First-principles data

Compound, System, Method, Remark, "Initial-state average ICOHP of the back bonds to Ru left unbroken, for surface Ru that gains 1 added I neighbours [eV]", Post-modification mean ICOHP of surviving Ru-Ru back bonds at surface Ru bonded to 1 added I [eV]
"initially bare Ru(0001), after adsorbing 7.9 I per nm²", 0.76 nm² cell, r2SCAN+rVV10, from a provisional projection, -1.57, -1.53